Computed values

crystal, space group, case, functional, remark, result, observed
TiMoCoAl, F-43m, "Nb substitutional on Ti, 25% Nb doping", DFT-r2SCAN, -, density of states within about 0.4 eV of the Fermi energy 0.682 states/eV per atom; spin polarization near EF -6.36 %; total magnetization of the cell 14.52 μB; largest local magnetic moment (spin contribution) 1.876 μB, -
ZnTe (zinc telluride), P6422, "Si substitutional on Zn, 8.33% Si doping", B3PW91, -, calculated widest band gap in the vicinity of the Fermi level 1.267 eV; calculated HOMO-LUMO gap 1.267 eV, "undoped ZnTe (zincblende, F-43m): band gap 2.28 eV (300 K)"
CsLiCdTe2(100), I-4m2, 9.2 Å slab, r2SCAN+SOC, doubtful: it includes the strain energy of another functional's geometry, surface energy γ 0.34 J/m², -
NiAg2Cu5, Pmmm, "Pt substitutional on Cu (next to 2 Ag and 10 Cu), 1/20 substitution", r2SCAN+rVV10, -, density of states within about 0.4 eV of the Fermi energy 0.407 states/eV per atom, -
Sc2In2AlN5, R-3m, "Ti substitutional on Sc, 1/8 substitution", DFT-PBEsol, -, substitution energy 1.21 eV, -
Ba2YOsO6, Fm-3m, "Hf substituting for Y, 1 in 4", DFT-HSE06, "not the ground state; doubtful: differences from other cells or methods may come from unequal k-meshes, smearings or other settings", largest local magnetic moment (spin contribution) 1.889 μB, -
ScAuIn(10-10), P-62m, 17.6 Å slab, DFT-PBEsol, -, surface energy γ 1.49 J/m², -
IrNiSi(110), F-43m, 11.5 Å slab, DFT-r2SCAN, -, work function 5.03 eV, -
delafossite YCuO2, R-3m, "Hg substitutional on Cu, 1/7 substitution", DFT-HSE06, -, calculated widest band gap in the vicinity of the Fermi level 1.139 eV; calculated HOMO-LUMO gap 1.012 eV; total magnetization of the cell 1 μB; largest local magnetic moment (spin contribution) 0.205 μB, undoped YCuO2 (phase not stated): optical gap 3.5 eV
Cu3AgP4Se4, Pm, -, DFT-HSE06, -, density of states within about 0.4 eV of the Fermi energy 0.080 states/eV per atom, -
Ti3VRh4, I4/mmm, -, DFT-r2SCAN, -, crystal density 8.627 g cm⁻³; mean nearest-neighbour (NN) spacing 2.681 Å; a 5.838 Å; cell length c 6.847 Å; avg. distance from Ti to its 12 NNs 2.761 Å; avg. distance from V to its 12 NNs 2.761 Å, -
BaAg2Ge2, -, "(100) thin film, thickness ≈ 9 Å, Cd substituted for the outermost Ag", DFT-HSE06, -, work function 3.59 eV, -